Computed values

According to r²SCAN, cubic GdRh2 [No. 227] (remark: metallic, and in good metals electrons carry most of the heat) has a bulk over shear modulus of 2.63, a longitudinal sound speed of 4.66 km/s, a transverse sound speed of 2.34 km/s, a mean sound speed of 2.62 km/s, a Debye temperature of 299 K and a minimum lattice thermal conductivity of 0.76 W/(m K). According to r2SCAN+U, triclinic ZnV2O4 [No. 1] has a bulk over shear modulus of 2.85, a longitudinal sound speed of 7.36 km/s, a transverse sound speed of 3.60 km/s, a mean sound speed of 4.04 km/s, a Debye temperature of 547 K and a minimum lattice thermal conductivity of 1.7 W/(m K). According to r²SCAN, Sm2Zn6Ge3 [P-62m] (remark: metallic, and in good metals electrons carry most of the heat) has a bulk over shear modulus of 1.50, a longitudinal sound speed of 4.69 km/s, a transverse sound speed of 2.78 km/s, a mean sound speed of 3.08 km/s, a Debye temperature of 349 K and a minimum lattice thermal conductivity of 0.82 W/(m K). At the r²SCAN level, orthorhombic Sr3BCNCl2 [No. 62] shows a bulk over shear modulus of 3.60, a longitudinal sound speed of 4.37 km/s, a transverse sound speed of 1.97 km/s, a mean sound speed of 2.22 km/s, a Debye temperature of 237 K and a minimum lattice thermal conductivity of 0.59 W/(m K). At the r²SCAN level, hexagonal Fe7B3 [No. 186] (remark: metallic, and in good metals electrons carry most of the heat) shows a bulk over shear modulus of 2.22, a longitudinal sound speed of 6.82 km/s, a transverse sound speed of 3.62 km/s, a mean sound speed of 4.04 km/s, a Debye temperature of 567 K and a minimum lattice thermal conductivity of 1.7 W/(m K). At the r²SCAN level, hexagonal YbGa2 [No. 191] (remark: metallic, and in good metals electrons carry most of the heat) shows a bulk over shear modulus of 1.42, a longitudinal sound speed of 3.53 km/s, a transverse sound speed of 2.13 km/s, a mean sound speed of 2.35 km/s, a Debye temperature of 256 K and a minimum lattice thermal conductivity of 0.58 W/(m K). At the r²SCAN level, hexagonal GdNiZn [No. 189] (remark: metallic, and in good metals electrons carry most of the heat) shows a bulk over shear modulus of 2.74, a longitudinal sound speed of 3.94 km/s, a transverse sound speed of 1.95 km/s, a mean sound speed of 2.19 km/s, a Debye temperature of 249 K and a minimum lattice thermal conductivity of 0.64 W/(m K). At the r²SCAN level, BaSr2In [P4mm] (remark: metallic, and in good metals electrons carry most of the heat) shows a bulk over shear modulus of 1.41, a longitudinal sound speed of 2.89 km/s, a transverse sound speed of 1.74 km/s, a mean sound speed of 1.93 km/s, a Debye temperature of 158 K and a minimum lattice thermal conductivity of 0.27 W/(m K). At the r²SCAN level, SrMnRuGe2 [I-4m2] (remark: metallic, and in good metals electrons carry most of the heat) shows a bulk over shear modulus of 1.51, a longitudinal sound speed of 4.64 km/s, a transverse sound speed of 2.75 km/s, a mean sound speed of 3.05 km/s, a Debye temperature of 339 K and a minimum lattice thermal conductivity of 0.79 W/(m K). According to r²SCAN, orthorhombic Fe5Ir3 [No. 65] (remark: metallic, and in good metals electrons carry most of the heat) has a bulk over shear modulus of 2.06, a longitudinal sound speed of 5.38 km/s, a transverse sound speed of 2.92 km/s, a mean sound speed of 3.26 km/s, a Debye temperature of 410 K and a minimum lattice thermal conductivity of 1.1 W/(m K). At the r²SCAN level, hexagonal GdCuO2 [No. 194] shows a bulk over shear modulus of 3.81, a longitudinal sound speed of 5.03 km/s, a transverse sound speed of 2.22 km/s, a mean sound speed of 2.50 km/s, a Debye temperature of 296 K and a minimum lattice thermal conductivity of 0.83 W/(m K). At the r2SCAN+U level, rhombohedral AgNi2AsO6 [No. 146] shows a bulk over shear modulus of 2.41, a longitudinal sound speed of 6.63 km/s, a transverse sound speed of 3.43 km/s, a mean sound speed of 3.83 km/s, a Debye temperature of 524 K and a minimum lattice thermal conductivity of 1.6 W/(m K).